Crystal  Symmetry  System  Method  Remark  Result
wurtzite GaN  P63mc  Sc on Ga's site next to interstitial N, net spin 1 μB at charge +2 and 2 μB at charge +1  HSE06  -  mass-weighted displacement ΔQ between the charge states (+2/+1) 3.40 amu^½ Å; largest displacement of an atom between the charge states (+2/+1) 0.51 Å
β-Si3N4  P63/m  H_i-H_i, total magnetic moment 1 μB for q = -1 and 0 μB for q = -2, metastable configuration at q = -2  HISS  one charge is never the lowest (negative U); the pair isn't bound at some charges  mass-weighted displacement ΔQ between the charge states (-1/-2) 2.50 amu^½ Å; largest displacement of an atom between the charge states (-1/-2) 0.26 Å
anatase (TiO2)  -  Co_Ti, total magnetic moment 3 μB for q = 0 and 4 μB for q = -1, metastable configuration at q = 0  r²SCAN  the same atoms are lower as another defect  mass-weighted displacement ΔQ between the charge states (0/-1) 2.85 amu^½ Å; largest displacement of an atom between the charge states (0/-1) 0.29 Å
monoclinic HfO2  P21/c  vacancy of O next to a vacancy of O, on the O site with 4 Hf neighbours at a mean 2.20 Å and the O site with 4 Hf neighbours at a mean 2.20 Å, net spin 1 μB at charge -1 and 0 μB at charge -2  r²SCAN  the spin is unsure  mass-weighted displacement ΔQ between the charge states (-1/-2) 1.70 amu^½ Å; largest displacement of an atom between the charge states (-1/-2) 0.06 Å
AlN  -  Si_Al-V_N, total magnetic moment 1 μB for q = -1 and 0 μB for q = -2, metastable configuration at q = -2  DD-r2SCAN  one charge is never the lowest (negative U)  mass-weighted displacement ΔQ between the charge states (-1/-2) 1.30 amu^½ Å; largest displacement of an atom between the charge states (-1/-2) 0.13 Å
zinc-blende SiGe  F-43m  P on Si's site next to a vacancy of Si, an ordered alloy, net spin 1 μB at charge -2 and 0 μB at charge -3  DD-r2SCAN  the same atoms are lower as another defect  mass-weighted displacement ΔQ between the charge states (-2/-3) 2.53 amu^½ Å; largest displacement of an atom between the charge states (-2/-3) 0.12 Å
Si  -  Al_Si-Ga_Si, spin magnetic moments of 1 and 0 μB in charge states -1 and -2, respectively  HSE06  the pair isn't bound at some charges  mass-weighted displacement ΔQ between the charge states (-1/-2) 1.63 amu^½ Å; largest displacement of an atom between the charge states (-1/-2) 0.13 Å
ZrHfO4  Pc  Rh_Hf, total magnetic moment 1 μB for q = -2 and 0 μB for q = -3, metastable configuration at q = -3  r²SCAN  -  mass-weighted displacement ΔQ between the charge states (-2/-3) 3.90 amu^½ Å; largest displacement of an atom between the charge states (-2/-3) 0.56 Å
cubic C  Fd-3m  Li_C, spin magnetic moments of 2 and 1 μB in charge states -1 and -2, respectively  HISS  -  mass-weighted displacement ΔQ between the charge states (-1/-2) 0.50 amu^½ Å; largest displacement of an atom between the charge states (-1/-2) 0.09 Å
rhombohedral LaAlO3  R-3c  Fe on Al's site, net spin 3 μB at charge +2 and 2 μB at charge +1  DD-r2SCAN  the spin is unsure; a lower electronic state was found  mass-weighted displacement ΔQ between the charge states (+2/+1) 1.48 amu^½ Å; largest displacement of an atom between the charge states (+2/+1) 0.06 Å
GaAs  -  Be_Ga-V_As, spin magnetic moments of 1 and 0 μB in charge states -1 and -2, respectively  HISS  one charge is never the lowest (negative U); the pair isn't bound at some charges  mass-weighted displacement ΔQ between the charge states (-1/-2) 9.47 amu^½ Å; largest displacement of an atom between the charge states (-1/-2) 0.89 Å
monoclinic Ga2O3  -  C_O-V_O, 4-fold Ga-coordinated O site (mean distance 2.01 Å) and 3-fold Ga-coordinated O site (mean distance 1.87 Å), total magnetic moment 1 μB for q = +3 and 0 μB for q = +2  DD-r2SCAN  one charge is never the lowest (negative U); the pair isn't bound at some charges  mass-weighted displacement ΔQ between the charge states (+3/+2) 2.55 amu^½ Å; largest displacement of an atom between the charge states (+3/+2) 0.16 Å
hexagonal GeO2  -  Al_Ge, total magnetic moment 2 μB for q = +1 and 1 μB for q = 0, metastable configuration at q = 0  HSE06  -  mass-weighted displacement ΔQ between the charge states (+1/0) 2.78 amu^½ Å; largest displacement of an atom between the charge states (+1/0) 0.19 Å
monoclinic ZnGaInO4  P2/m  Si_Ga-F_i, ordered cation arrangement, net magnetization 2 μB (q = +2), 1 μB (q = +1)  HISS  the same atoms are lower as another defect; the pair isn't bound at some charges  mass-weighted displacement ΔQ between the charge states (+2/+1) 3.51 amu^½ Å; largest displacement of an atom between the charge states (+2/+1) 0.24 Å
α-quartz SiO2  P3221  Al on Si's site next to a vacancy of O, net spin 0 μB at charge +1 and 1 μB at charge 0, in a metastable form at charge +1  HISS  it has rearranged away from the named sites; one charge is never the lowest (negative U)  mass-weighted displacement ΔQ between the charge states (+1/0) 9.67 amu^½ Å; largest displacement of an atom between the charge states (+1/0) 1.19 Å
4H-SiC  P63mc  vacancy of C next to interstitial H, on the hexagonal site of C, net spin 0 μB at charge +3 and 1 μB at charge +2, in a metastable form at charge +3  HSE06  one charge is never the lowest (negative U)  mass-weighted displacement ΔQ between the charge states (+3/+2) 1.40 amu^½ Å; largest displacement of an atom between the charge states (+3/+2) 0.71 Å
CdTe  -  Te_i, spin magnetic moments of 0 and 1 μB in charge states +2 and +1, respectively  HISS  the same atoms are lower as another defect  mass-weighted displacement ΔQ between the charge states (+2/+1) 18.48 amu^½ Å; largest displacement of an atom between the charge states (+2/+1) 1.10 Å
bixbyite In2O3  Ia-3  F_O-V_In, 6-fold O-coordinated In site, mean distance 2.19 Å, total magnetic moment 1 μB for q = -1 and 0 μB for q = -2  HSE06  one charge is never the lowest (negative U)  mass-weighted displacement ΔQ between the charge states (-1/-2) 3.20 amu^½ Å; largest displacement of an atom between the charge states (-1/-2) 0.17 Å
monoclinic ZrO2  P21/c  interstitial N, net spin 0 μB at charge -1 and 1 μB at charge -2  DD-r2SCAN  one charge is never the lowest (negative U)  mass-weighted displacement ΔQ between the charge states (-1/-2) 7.28 amu^½ Å; largest displacement of an atom between the charge states (-1/-2) 1.23 Å
near-interface interstitial H atom in the pseudomorphic In0.5Ga0.5P-on-GaAs(001) stack  -  GaAs side of interface 1 at 7.1 Å, 1 As + 1 Ga bonded (q = +1) and 1 Ga bonded (q = -1)  HSE06  one site in one model; a metastable level; this method missed its lab check; includes rebonding  mass-weighted displacement ΔQ between the charge states (0/-1) 9.9 amu^½ Å
interstitial H near the interface of amorphous HfO2 on amorphous SiO2  -  0.1 Å into the amorphous HfO2 from interface 1, bonded to 1 O at charge +1, bonded to 1 Si at charge -1  HSE06  one site in one model; includes a wider rearrangement of the stack; not converged with the cell's size; this method missed its lab check; includes rebonding  mass-weighted displacement ΔQ between the charge states (+1/-1) 16.3 amu^½ Å
corundum (Al2O3)  -  W_Al, spin magnetic moments of 2 and 3 μB in charge states +1 and 0, respectively  DD-r2SCAN  a lower state was found  mass-weighted displacement ΔQ between the charge states (+1/0) 0.93 amu^½ Å; largest displacement of an atom between the charge states (+1/0) 0.08 Å
ZnSe  -  V_Zn, spin magnetic moments of 1 and 0 μB in charge states -1 and -2, respectively  r²SCAN  -  mass-weighted displacement ΔQ between the charge states (-1/-2) 1.57 amu^½ Å; largest displacement of an atom between the charge states (-1/-2) 0.07 Å
an As vacancy near the interface of Al2O3 on As-terminated GaAs(001)  -  3.6 Å into the GaAs from interface 1, the upper As-terminated (001) face of GaAs against Al2O3, at a site bonded to 4 Ga  HSE06  one site in one model; includes a wider rearrangement of the stack; the defect moves or rebonds away from this site; not converged with the cell's size; this method missed its lab check; includes rebonding  mass-weighted displacement ΔQ between the charge states (+1/-1) 15.0 amu^½ Å
interstitial O near the interface of SiO2 on the polar faces of GaN  -  0.2 Å into the GaN from interface 1, the Ga face, (0001), of GaN against SiO2, bonded to 2 Ga + 1 N at charge +2, bonded to 3 Ga at charge -2  HSE06  one site in one model; this method missed its lab check; includes rebonding  mass-weighted displacement ΔQ between the charge states (0/-2) 10.5 amu^½ Å
O_i point defect near the interface of a-Al2O3 on a-InGaZnO4  -  6.0 Å deep into amorphous InGaZnO4 (interface 2), Q = +2 bonded to 2 O, Q = -2 bonded to 1 Ga + 3 In + 1 Zn  HSE06  one site in one model; a metastable level; includes a wider rearrangement of the stack; not converged with the cell's size; this method missed its lab check; includes rebonding  mass-weighted displacement ΔQ between the charge states (+2/+1) 17.4 amu^½ Å
O_i point defect near the interface of a-Al2O3 on a-InGa3Zn2O8  -  z = 2.4 Å into a-Al2O3 (z = 0 at interface 1), bonding neighbors: q = 0, 3 Al + 1 O, and q = -2, 4 Al  HSE06  one site in one model; a metastable level; this method missed its lab check; includes rebonding  mass-weighted displacement ΔQ between the charge states (0/-1) 13.0 amu^½ Å
BN  F-43m  vacancy of B, net spin 2 μB at charge +1 and 3 μB at charge 0, in a metastable form at charge +1  r²SCAN  may be a broken-symmetry spin state; one charge would lose its carrier to a band  mass-weighted displacement ΔQ between the charge states (+1/0) 0.30 amu^½ Å; largest displacement of an atom between the charge states (+1/0) 0.03 Å
substitutional N on an O site near the amorphous HfO2/amorphous In3GaZn2O8 interface  -  distance to interface 1 = 0.5 Å, in a-HfO2, nearest neighbors 2 × Hf, 1 × In, 1 × Zn  HSE06  one site in one model; a metastable level; includes a wider rearrangement of the stack; not converged with the cell's size; this method missed its lab check; includes rebonding  mass-weighted displacement ΔQ between the charge states (+3/+2) 23.9 amu^½ Å
MgO  -  Tc_Mg, spin magnetic moments of 1 and 0 μB in charge states 0 and -1, respectively  DD-r2SCAN  -  mass-weighted displacement ΔQ between the charge states (0/-1) 1.15 amu^½ Å; largest displacement of an atom between the charge states (0/-1) 0.09 Å
substitutional Zn on an Hf site near the amorphous HfO2/amorphous InGaZn4O7 interface  -  site in the amorphous HfO2 film, 1.0 Å off interface 2, CN = 7 (O)  HSE06  one site in one model; a metastable level; involves a charge at which the stack's own anions bond to each other; this method missed its lab check; includes rebonding  mass-weighted displacement ΔQ between the charge states (0/-1) 17.9 amu^½ Å
diamond-cubic Ge  Fd-3m  Bi on Ge's site next to P on Ge's site, net spin 0 μB at charge +2 and 1 μB at charge +1  DD-r2SCAN  one charge is never the lowest (negative U); the pair isn't bound at some charges  mass-weighted displacement ΔQ between the charge states (+2/+1) 2.97 amu^½ Å; largest displacement of an atom between the charge states (+2/+1) 0.25 Å